La2CoRu (P21/m); r2SCAN meta-GGA; average spin moment per Co atom including induced moments 1.38 μ_B
NaNd2OsO6 (P21/c); r2SCAN meta-GGA; average spin moment per Os atom including induced moments 3 μ_B
rhombohedral WNiMg2O6 (R3, #146); r²SCAN+U; average spin moment per Ni atom including induced moments 2 μ_B
InTiIrO6 (P42nm); r2SCAN meta-GGA; average spin moment per Ir atom including induced moments 1.84 μ_B
CsTlMn2Br6 (C2/c); r²SCAN+U+rVV10; average spin moment per Mn atom including induced moments 5 μ_B
RaGdCuS3 (Cmcm); r2SCAN meta-GGA; average spin moment per Gd atom including induced moments 7 μ_B
tetragonal AlFeV (I4mm, #107); r2SCAN meta-GGA; average spin moment per V atom including induced moments 0.92 μ_B; average spin moment per Fe atom including induced moments 1.6 μ_B
CoV2O6 (P21/c); r²SCAN+U; average spin moment per Co atom including induced moments 3 μ_B